Calculated properties

HSE06 ΔSCF on r²SCAN geometries run on amorphous form of InGaZnO4, hydroxyl's O at an O vacancy holding two H (charge +2) (remark: a learned potential made the glass; without the cell's charged background, about 0.2 eV higher per unit of positive charge; some sites aren't minima in HSE06; some sites include a lasting rearrangement of the glass) finished: O 1s BE shift vs. the defect-free film's O mean (average of 15 sites) = 1.44 eV, O 1s BE shift vs. the defect-free film's O mean (lowest of 15 sites) = 0.46 eV, highest of 15 site-resolved oxygen 1s binding-energy shifts, with the oxygen mean in the defect-free film taken as zero = 2.01 eV, O 1s core-level binding energy shift relative to the O average in the defect-free film, averaged over the 4 sites bonded to 1 In and 1 Ga = 1.29 eV, mean O 1s core-level binding-energy shift over the 3 sites bonded to 1 In, 1 Ga and 1 Zn (relative to the O mean in the defect-free film) = 1.63 eV
HSE06 on r²SCAN geometries run on ZnO in P6_3mc, No. 186, vacant oxygen site at the (10-10) IDB* boundary between domains of opposite polarity, defect charge of 0 (remark: not checked against measurements) finished: ΔE_seg (site adjacent to the fault plane, nearest position, negative = segregation favored) = -0.069 eV, segregation energy at the lowest-energy site near the fault (negative = bound) = -0.075 eV
CCSD(T)//ωB97X-D3(BJ) run on TiCl(OH)⁺ + OH⁻ channel in the electron-impact ion-pair dissociation of gas-phase TiCl(OH)2 (remark: not checked against measurements) finished: thermochemical threshold at 0 K = 10.89 eV
a collision-limit estimate on ωB97M-V//PBE0-D3(BJ) run on gas-phase reaction AuMe3(PEt3) → AuMe3 + PEt3 (remark: not checked against measurements) finished: maximum possible log10 k∞ at 200 °C, k∞ in s⁻¹ = -0.8, maximum possible log10 k∞ at 300 °C, k∞ in s⁻¹ = 2.7, maximum possible log10 k∞ at 400 °C, k∞ in s⁻¹ = 5.2
LAK ΔSCF on r²SCAN geometries run on amorphous indium gallium zinc oxide with an atomic ratio of In:Ga:Zn = 2:3:1, In atom (neighbours O at 2.04, 2.16, 2.24, 2.28 and 2.39 Å; nearest metal Zn at 3.24 Å; 3.01 Å from the defect) at interstitial H (charge +1; as a hydroxyl; nearest metals Ga at 2.6 Å, In at 2.6 Å, Ga at 2.7 Å, In at 2.8 Å and In at 3.0 Å) (remark: not checked against measurements; a learned potential made the glass; without the cell's charged background, about 0.2 eV higher per unit of positive charge) finished: In 3d binding energy relative to the average for indium in the defect-free film = 0.70 eV
rev-vdW-DF2 run on adsorbed PCl3 on bare Rh(111), coverage 1.01 per nm², reacted: split into P (on Rh) and 3 × Cl (on Rh), 3 P-Cl bonds opened (remark: the same calculation in r2SCAN+rVV10 missed its lab check; other products may be lower) finished: reaction energy for chemisorption from the gas, with reaction at the surface (negative = exothermic) = -5.40 eV
r2SCAN run on Al in Fm-3m, Si-H pair (Si on Al's site and interstitial H), 108-site supercell, 3.26 Å apart, sharing 2 host neighbours, H beside 4 Al (remark: not checked against measurements) finished: binding energy Eb (positive values indicate an attractive interaction) = -0.008 eV
r2SCAN run on Hf0.5Zr0.5O2 in the antipolar Pbca structure with a cation-site Ge doping level of 9.38%, stress-free, Zr15Hf14Ge3O64 SQS supercell, one configuration (remark: not checked against measurements) finished: total energy relative to the ferroelectric orthorhombic phase (Pca21) = 43.5 meV per formula unit
CCSD(T)//ωB97X-D3(BJ) run on gas-phase dissociative electron attachment e⁻ + PH2(iPr) → PH(iPr)⁻ + H (remark: not checked against measurements) finished: thermochemical threshold at 0 K = 2.37 eV
HSE06 on r²SCAN+rVV10 geometries run on orthorhombic Pca2_1 Hf0.5Zr0.5O2 with Y and Gd on 6.25% and 6.25% of the cation sites and compensating V_O on 3.12% of the O sites, 0 GPa, one Hf14Zr14Y2Gd2O62 quasirandom supercell, spatially uniform +P to −P switching, cross-plane oxygen motion through Pbcm (remark: not checked against measurements) finished: ΔEsw (switching barrier) = 191.9 meV per formula unit
r2SCAN run on an extra Mg atom in porous organosilicate glass (SiCOH) with two methyl groups to three Si, charge 0, mean over cells' lowest sites (remark: not checked against measurements; the glass is a bond-switching model) finished: dissolution energy relative to bulk Mg = 0.97 eV, E_sol (ref. free Mg atom) = -0.73 eV
PBEsol run on B-doped rocksalt AlN with 12.5% of the cation sites substituted, stress-free, Al42B6N48 SQS supercell, one configuration (remark: the same calculation in HSE06 missed its lab check) finished: theoretical band gap Eg (counting any defect levels) = 3.14 eV
ωB97M-V//ωB97X-D3(BJ) run on gas-phase dissociation CF2ICF2I⁻ (in loosely held pieces) → CF2ICFI⁻ (as loosely held pieces) + F, parent molecule: tetrafluoro-1,2-diiodoethane (remark: not checked against measurements) finished: 0 K dissociation energy = 3.55 eV
HSE06 ΔSCF on r²SCAN+rVV10 geometries run on SiO2 (amorphous, 4.1 surface OH per nm²), N atom (bonded to 2 C and Hf; one of 3 alike) of intact adsorbed Hf(NEtMe)4, areal coverage of 0.69 per square nanometer (remark: its lab check passed, but had no case like this; one small patch, and a learned potential made the glass; the surface is metastable, as it has a lower form; at best metastable, as a reacted form is lower) finished: N 1s binding energy (referenced to the vacuum level of the adsorbate-free surface, calibrated to one measured line) = 403.07 eV
r²SCAN + T-matrix and Boltzmann transport run on 3C-SiC in F-43m, No. 216, Zn-on-Si substitution, N_defect = 1e20 cm^-3, charge state -2, free-carrier scattering omitted (remark: this method missed its lab check on dopants that give free carriers; the defect's scattering is probably a little low; may not be converged in the phonon mesh) finished: κ_lat at room temperature with the defect modeled as a pure force-constant perturbation = 338 W/(m·K)
rev-vdW-DF2 run on 5-layer stack of H-MoTe2 in AbA BcB AbA BcB AbA stacking, stacking notation starts at the bottom, capitals mark anions (remark: not checked against measurements) finished: theoretical band gap Eg = 0.82 eV
HSE06+rVV10 on r²SCAN+rVV10 geometries run on single Re atom adsorbed on unsupported monolayer h-BN with an O-substituted B vacancy (3 rim sites occupied by O) (remark: the same calculation in r2SCAN+rVV10 missed its lab check; the top is a crossing of two electronic states; a second code binds it more weakly) finished: ETS − E_free atom for penetration through the sheet = 1.86 eV
r²SCAN with HSE06 band edges run on anatase (TiO2), Ba-on-Ti substitution finished: ZPL position for electron capture by a center of charge -1 = 2.09 eV, lattice reorganization energy λ (e⁻ capture, initial q = -1) = 1.47 eV, average phonon energy ⟨ħω⟩ for electron trapping at a defect of charge -1 = 66 meV, classical electron capture barrier for charge state -1 = 0.06 eV
r²SCAN + SOC run on Ag3BO3 in R32, No. 155, structure optimized with r2SCAN (remark: the lattice has imaginary phonons at 295 K in one or more functionals) finished: ρ₀λ product along a (constant mean free path approximation) = 129 ×10⁻¹⁶ Ω m², (ρ₀λ)_c, constant mean free path = 115 ×10⁻¹⁶ Ω m², resistivity-mean free path product ρλ in the constant-λ approximation (from the orientationally averaged conductivity) = 124 ×10⁻¹⁶ Ω m²
r2SCAN run on zinc-blende AlAs in F-43m, No. 216, B in an interstitial position, at the energy minimum of the migration path (remark: a rival form or path lies close; not checked against measurements) finished: relaxation volume for q = +1, EF at the VBM = 19.6 Å³, relaxation volume for q = +1, EF at the CBM = 16.4 Å³
HSE06 on r²SCAN geometries run on amorphous oxide of Ga and Zn in the atomic ratio 2:1, H atom (neighbours Zn at 1.75 Å (which has 3 O), Ga at 1.88 Å (4 O); nearest O at 2.55 and 2.59 Å; H at 1.77 Å) with the most spin in its sphere at an O vacancy holding two H (charge +1; as two H on metals; the missing O was bonded to 2 Ga and 1 Zn; nearest metals Zn at 1.8 Å, Ga at 1.9 Å, Ga at 2.2 Å, Ga at 3.0 Å and Ga at 3.3 Å) (remark: a learned potential made the glass; the structure isn't a minimum in HSE06; this form is never the stable one in HSE06) finished: site-projected s spin magnetisation (PAW sphere) = 0.195 electrons
optB88-vdW//rev-vdW-DF2 run on reaction between surface-bound NH2 and one oxygen adatom to give NH and OH, both adsorbed, on the N-terminated (10-11) face of epsilon-phase TaN (remark: the same calculation in rev-vdW-DF2 missed its lab check; the barrier may be too low, as DFT didn't follow the whole path; a much lower path may exist) finished: energy barrier measured from the isolated adsorbed reactants = 1.47 eV
B2GP-PLYP-D3(BJ)//ωB97X-D3(BJ) run on gas-phase dissociative electron attachment e⁻ + SnEt2 → SnEt⁻ + C2H5 (remark: not checked against measurements) finished: thermochemical threshold at 0 K = 1.24 eV
optB88-vdW//rev-vdW-DF2 run on the reaction MoCp2* + O* → Mo(Cp)* + cyclo[CH(O)CHCHCHCH]* on Mo(321) (remark: the same calculation in rev-vdW-DF2 missed its lab check; the barrier may be far too high, as the path may not begin at the reactant's lowest pose; only an estimate, as no saddle converged) finished: energy barrier measured from the isolated adsorbed reactants = 2.71 eV
r2SCAN run on Sc-substituted wurtzite AlN (16.7% cation-site substitution), (0001) thin film, in-plane biaxial strain -1%, one Al40Sc8N48 quasirandom supercell, homogeneous ferroelectric switching along the path through the planar h-BN-like configuration (remark: not checked against measurements) finished: ΔEsw (switching barrier) = 413.8 meV per formula unit, energy of the switched state referenced to the as-built state, dopants staying on the same sites = 1.2 meV per formula unit
LDA on r²SCAN geometries run on CaF2 in Fm-3m, slip by [100] on (001), between atomic planes 1.36 Å apart (remark: not checked against measurements) finished: unstable SFE with out-of-plane relaxation only = 999 mJ/m²
HISS run on O-vacancy defect near the interface between HfO2 and Si(001), lower Si(001)/a-HfO2 interface (interface 2), 6.6 Å into the a-HfO2, site bonded to 3 Hf (remark: one site in one model; a metastable level in HSE06; the same calculation in HSE06 missed its lab check) finished: Fermi energy relative to the Si VBM at which charge states +1 and 0 are equally stable = 1.32 eV
HSE06//r²SCAN+rVV10 run on initially clean Ge(100)-p(2×2) with buckled dimers after adsorption of 12.5 Br atoms per nm², removal of one surface atom as GeBr4(g), A = 1.28 nm² per surface cell (remark: not checked against measurements; a rebuilt layer, which a real surface needn't reach; an upper bound) finished: energy cost of removal at the easiest site found, with any ligands abstracted from the surface = 0.94 eV
harmonic transition-state theory on rev-vdW-DF2 run on step from cyclo[C(CCH)CCHCHCH]* and O* (initial state) to cyclo[C(CCH)CCCHCH]* and OH* (final state) on the Ir(211) facet (remark: this method missed its lab check on barriers; the barrier may be too low, as DFT didn't follow the whole path) finished: log10 of the forward rate constant in s⁻¹ at 200 °C, per site at unit coverages = -6.1, log10 of the forward rate constant in s⁻¹ at 300 °C, per site at unit coverages = -2.8, log10 of the forward rate constant in s⁻¹ at 400 °C, per site at unit coverages = -0.5, log₁₀(k_−1/s⁻¹), reverse step, per site with θ = 1 for each reacting adsorbate, T = 300 °C = 2.6
PBE0-D3(BJ) run on gas-phase reaction W(NEtMe)6 + H2O → W(NEtMe)5(OH) + HNEtMe finished: imaginary frequency of the transition state (absolute value) = 200 cm^-1, O···H separation in the TS structure for the bond undergoing scission = 1.321 Å, W···N separation in the TS structure for the bond undergoing scission = 2.497 Å, TS N-H bond distance (bond being made) = 1.129 Å, TS W-O bond distance (bond being made) = 2.807 Å
CCSD(T)//ωB97X-D3(BJ) run on NH2⁻ + ZnF fragmentation channel in DEA to gaseous ZnF(NH2) (remark: not checked against measurements) finished: thermochemical threshold at 0 K = 2.90 eV
PBEsol (partly with r²SCAN force constants) + T-matrix and Boltzmann transport run on cubic diamond (C), substitutional F impurity, N_defect = 1e20 cm^-3, charge state +1, free-carrier scattering omitted (remark: the same calculation in r2SCAN missed its lab check on dopants that give free carriers; from a small supercell, whose images affect the defect strongly) finished: κph at room temperature for a 20 nm phonon-boundary scattering length = 65.4 W/(m·K), κph at room temperature for a 100 nm phonon-boundary scattering length = 179 W/(m·K), κph at room temperature for a 1000 nm phonon-boundary scattering length = 354 W/(m·K)